Simulation summary

hafnon (hafnium(IV) silicate), germanium replacing hafnium (GeHf), lowest-energy configuration for each charge state; HSEsol (remark: not checked against measurements); lowest principal value of the elastic dipole (positive if it expands the crystal) (charge -2, Fermi level at the valence band top) 16.0 eV; middle principal value of the elastic dipole (positive if it expands the crystal) (charge -2, Fermi level at the valence band top) 16.0 eV; highest principal value of the elastic dipole (positive if it expands the crystal) (charge -2, Fermi level at the valence band top) 19.0 eV
amorphous In-Ga-O with In:Ga = 1:1, O atom (bonded to 2 In and 1 Ga at 1.85 to 2.16 Å), defect-free, melt-quenched sample 3; HSE06 on r2SCAN geometries (remark: such values missed their lab check; a learned potential made the glass); quadrupole coupling C_Q of ¹⁷O 4.12 MHz
the gas-phase reaction HiPr-amd → CH3CH(CH3)NHC(CH3)NCHCH3 + CH3, HiPr-amd: N,N'-diisopropylacetamidine; a collision-limit estimate on PBE0-D3(BJ) with Lindemann falloff (remark: not checked against measurements); log10 of an upper bound on the rate constant in s⁻¹ (300 °C, in 100 Pa of N2) -7.8
the reaction Al(CH3)Br2* → Al(CH3)Br* + Br* on Mo(111); RPBE//rev-vdW-DF2; activation barrier from the adsorbed reactant 0.14 eV; energy of the transition state relative to the gas-phase reactant -2.43 eV
8-cation-layer free-standing (100) slab of NaCl-type MgO (Fm-3m), 2×2 cell, with 2 × (O replaced by 2 F) on each face per 35 Å² cell; r2SCAN+rVV10 (remark: not checked against measurements; the k-mesh can miss a band edge); electron affinity (from the bulk band edge, mean of both faces) 0.76 eV
appearance of O⁺ from gaseous VOBr under electron impact (co-products: VBr + 2 e⁻); PBE0-D3(BJ)//ωB97X-D3(BJ) (remark: not checked against measurements); thermochemical threshold energy at 0 K 20.03 eV
formation of Ta(O)(OH)2(OC(O)(CH3)) and Ta(O)(OH)3 from Ta(O)(OH)2(OTa(O)(OH)2) and CH3COOH in water, solutes in molecular (undissociated) form, 1 M in pure water, implicit solvation only; ωB97M-V/C-PCM//B3LYP-D4 (remark: checked against only a few measurements); Gibbs energy of reaction at 25 °C 33.0 kJ/mol
nitrogen–magnesium neutral-atom pair in isolation, lowest state identified, spin-unrestricted SCF; scalar-relativistic r2SCAN; expectation value of S² (1.3 Å apart) 0.75; expectation value of S² (1.4 Å apart) 1.39; expectation value of S² (1.5 Å apart) 1.37; expectation value of S² (1.6 Å apart) 1.37; expectation value of S² (1.8 Å apart) 1.40; expectation value of S² (2 Å apart) 3.76
monoclinic (P21/c) Hf0.5Zr0.5O2 with Sr on 3.12% of the cation sites and compensating vacancies on 1.56% of the O sites, clamped to the polar phase's (001) plane at +3% biaxial strain, in its own lowest orientation, one quasi-random Zr16Hf15SrO63 cell; r2SCAN+rVV10; effective coordination number of Sr 5.7; mean bond length of Sr 2.399 Å; effective coordination number of Hf 6.5; mean bond length of Hf 2.127 Å; effective coordination number of Zr 6.5; mean bond length of Zr 2.143 Å
wurtzite ZnS, stress-free; r2SCAN+rVV10 (remark: not checked against measurements); electromechanical coupling kt² 0.4 %
Si(110) surface with all other surface sites capped by H, reaction GeH4(g) → GeH3* + H* (dissociative adsorption) at two bonded surface atoms (bare Ge and bare Ge), in-plane supercell area 1.25 nm²; RPBE//r2SCAN+rVV10 (remark: r2SCAN+rVV10 missed its lab check on barriers); activation barrier (from the adsorbed state) 0.80 eV; transition-state energy (relative to the separated reactants) 0.98 eV; reverse barrier 2.03 eV; overall barrier (largest rise from any state to a later one) 0.98 eV
supported Rh_5 cluster on bare GaN(10-10), lowest-energy isomer identified, without surface reaction; r2SCAN+rVV10 (remark: this method missed its lab check; a larger cell may hold a lower, longer shape); binding energy per atom against isolated adatoms (positive if bound) 1.07 eV; energy to detach one atom as an isolated adatom 1.84 eV; energy per atom relative to the bulk metal 1.57 eV; binding energy per atom against free atoms (positive if bound) 4.21 eV; energy to split into adsorbed clusters of 3 and 2 atoms 1.62 eV
amorphous SiO2 with 4.1 OH per nm², bis(ethylcyclopentadienyl)ruthenium adsorbed on a full inhibitor layer of 2,2,6,6-tetramethyl-3,5-heptanedione (enol) (bound by Hthd + OH* → C11H19O2* + H2O; 1.4 per nm²), 1.45 nm² cell; transition-state theory on r2SCAN+rVV10 (remark: not checked against measurements; one patch of a glass that a learned potential made; the reference layer relaxed to a lower form; the slab has a lower form; with estimated vibrations); Arrhenius activation energy of molecular desorption (250 °C) 0.74 eV; log10 of the prefactor of molecular desorption in s⁻¹ (250 °C) 18.2; log10 of the rate constant of molecular desorption in s⁻¹ (150 °C) 9.4; log10 of the rate constant of molecular desorption in s⁻¹ (250 °C) 11.1; log10 of the rate constant of molecular desorption in s⁻¹ (350 °C) 12.2
α-Al2O3 (space group R-3c), interstitial Ti; HSE (remark: a lower state may be missing; the guest may have taken a host atom's site; a further charge may be stable; this method missed its lab check); highest stable charge 4 e
the reaction H2* → 2 H* on Si-terminated CoSi2(111) precovered with 13.5 Si per nm², 1.12 nm² cell; rev-vdW-DF2 (remark: this method missed its lab check on clean surfaces' barriers; the saddle has no imaginary mode on a rigid slab); activation barrier from the adsorbed reactant 0.67 eV; reverse activation barrier from the separately adsorbed products 1.38 eV; energy of the transition state relative to the gas-phase reactant 0.60 eV
gaseous Al(CH3)F2; ωB97X-D3(BJ); dipole moment 2.30 D